{"formula": "Si2CGe(100) slab", "sg": "Pmn21", "case": "film thickness 8.6 Å", "xc": "r²SCAN", "ionization energy [eV]": 5.0}
{"formula": "Ba2ZrNbO6", "sg": "P4/mmm", "case": "neutral niobium self-interstitial, supercell of 30 atoms", "xc": "PBEsol", "remark": "doubtful", "density of states within about 0.4 eV of the Fermi level [states/eV per atom]": 0.249}